First-principles data

Q: What does GGA-PBE give for orthorhombic CaSnTi2O6 (Pmm2)?
A: The calculated minimum direct band gap is 2.265 eV.

Task: estimate the PET-OMat-S (machine-learned potential) result for K2Cd2Cl3I3 (P-4m2).
Answer: atomic volume 39 Å³/atom

Task: estimate the RPBE result for W3Ta (P2/m).
Answer: near-Fermi-level density of states (DOS, window half-width ≈ 0.2 eV) 0.351 states/eV per atom and Fermi-surface average of v_F 7.442 10⁵ m/s

Q: What does GGA-PBE give for Ta2N (P-31m) (+2.4% uniaxial strain along [0001], other dimensions held)?
A: The mean nearest-neighbor separation is 2.176 angstrom, the shortest Ta nearest-neighbour distance is 2.172 angstrom and the maximum first-shell bond length around tantalum is 2.189 angstrom.

Q: What does GGA-PBEsol give for orthorhombic Rb2Au2Ti2PN3 (Fmm2) (remark: doubtful)?
A: The electron effective mass m* is 0.67 m_0.

Q: What does MACE-MPA-0 (machine-learned potential) give for CrTaO4 (Cmmm) (-2% biaxial strain in the (001) plane)?
A: The atomic volume is 11 Å³/atom.

Task: estimate the rVV10 result for tetragonal MnFe2Al (I4/mmm).
Answer: maximum local spin moment 2.072 μB

Task: estimate the r²SCAN+D3(BJ)-ATM result for cubic TiSiO4 (F-43m).
Answer: enthalpy of formation -3.1 eV/atom